Simulation summary

The band of the O-H stretch of hydrogen-bonded OH bonded to Si (one mode per cell) at the reacting site after the step O-SiH3* + H2O → O-SiH2(OH)* + H2 (earlier: SiH3(NiPr2) binds at O-H and loses NiPr2 as HNiPr2) on amorphous InGaZnO4 surface model (OH coverage = 6.9 nm⁻²) (supercell cross-section 1.2 nm²) was studied in r2SCAN+rVV10 (remark: such values missed their lab check in r2SCAN+rVV10; one small patch, and a learned potential made the glass; the product may have lower forms; rough for a hydrogen-bonded group), where its anharmonicity-corrected wavenumber (Morse model) equals 2747 cm-1.